Computed values

We ran r²SCAN+rVV10 on a neutral vacant F site in griceite (lithium fluoride) (32-atom cell, Li-rich) (remark: doubtful: it includes the strain energy of another functional's geometry) and found that its energy of formation is 1.17 eV.

When Ga-site Si in GaInAsSb (P3m1) (1 in 9) is calculated with DFT (PBE), the density of electronic states g(E) within roughly 0.4 eV on either side of the Fermi level is 0.179 states/eV per atom.

When a (010) slab of Ti4CN3 (C2/m) (4.5 Å film) is calculated with DFT (PBEsol), the workfunction is 3.59 eV.

We ran DFT (r2SCAN) on Sr2TeS (P4/mmm) and found that its ε_s is 17.3.

When Ge-site Sb in CdGe2I6 (P-3m1) (1 in 8) is calculated with rev-vdW-DF2, the lattice constant a is 4.278 angstrom, the unit-cell parameter c is 20.64 angstrom, the ⟨d⟩ from the doped site to its 6 NNs is 3.129 angstrom and the change in cell volume per atom is 1.212 %.

We ran DFT (PBE) on a neutral vacant O site in RuBiO3 (R3c) (30-atom cell) (remark: doubtful) and found that its density of electronic states g(E) within roughly 0.4 eV on either side of the Fermi level is 0.630 states/eV per atom.

When a (100) slab of ZrMgLi2O4 (I-4m2) (4.2 Å film) is calculated with DFT (PBEsol), the valence band maximum below the vacuum level is 5.38 eV.

We ran DFT (PBE) on a (11-20) slab of InAgAu3 (P3m1) (4.6 Å film) and found that its workfunction is 4.68 eV.